Calculated properties

Q: What does r2SCAN+rVV10 give for Rb3Sr2NpSe6 (C2/m, #12)?
A: The bulk modulus K is 32 GPa.